Simulation summary

Calculations on the reaction SiHCl* → SiCl* + H* (decomposition of an adsorbed fragment; the group's H moves to a surface Si atom that is two bonds from its site) bridging the two atoms of one dimer (Si and Si) on Si(001)-(2×1) with no spectator adsorbates around the reaction site (cell cross-section 2.36 nm² parallel to the surface) with r2SCAN+rVV10 yield a zero-point vibrational energy correction to the barrier height of -0.09 eV.
With r2SCAN+rVV10, we obtain for the etch step *RuCl2 + *Cl → RuCl3(g) (the Ru is an adatom, and takes Cl from the terrace) on Ru(0001) with 1.0 Cl per nm² on its terrace (1.01 nm² cell) (remark: the saddle covers only part of the step; the saddle may be that of another motion) a ΔE_ZPE for the activation barrier of -0.03 eV.